GGA-PBEsol predicts that the neutral palladium vacancy (VPd) (next to 4 Pd and 8 Zn) in Zn2Pd3Ti (P4/mmm, #123) (24-site supercell, all Δμ = 0 relative to the elemental phases) has a ΔE_f of 1.6 eV. SG4 gives neutral iridium on the germanium site (IrGe) (5-fold site) in Ir5Ge7 (I4mm, #107) (36-atom supercell, Ge-rich conditions) (remark: doubtful: it includes the strain energy of another functional's geometry) a ΔE_f of 4.3 eV.